Computed values

Task: estimate the GGA-PBEsol result for Ge2Se3S (P1).
Answer: mean distance from S to its 2 nearest neighbours 2.240 Å

Q: What does GGA-PBE give for TaNO (C2/m, No. 12)?
A: The mean distance from Ta to its 6 nearest neighbours is 2.072 Å.

Task: estimate the PET-OMat-S (machine-learned potential) result for Co2Ni2PtCuAl6 (Pmm2).
Answer: shear modulus (Hill average) 67.73 GPa, Young's modulus (Hill average) 177.5 GPa, highest zone-centre vibration of the computed cell 361.3 cm⁻¹ and energy of mixing from Co2Ni3CuAl6 and Co2Pt3CuAl6 in the Pmm2 structure 9.459 meV/atom

Q: What does GGA-PBEsol give for a neutral Mg vacancy in MgZnO2 (P-4m2) (32-atom cell)?
A: The mean outward shift of the defect site's first shell of neighbours is 0.200 Å and the largest shift of a host atom is 0.207 Å.

Task: estimate the r2SCAN meta-GGA result for HfZrCN (R3m, No. 160).
Answer: lattice constant a 3.260 Å and lattice constant c 16.02 Å

Task: estimate the GGA-PBEsol result for Fe4Co (C2/m).
Answer: spin polarisation near the Fermi level 12.44 % and largest spin moment on one atom 2.397 μB

Q: What does PW91 give for TiSiC2 (P6_3mc, No. 186)?
A: The calculated band gap is 1.0 eV.

Task: estimate the GGA-PBE result for Te substituting for As in GaAlAsSb (R3m) (1 in 7) (remark: doubtful: it includes the strain energy of another functional's geometry).
Answer: substitution energy 0.8 eV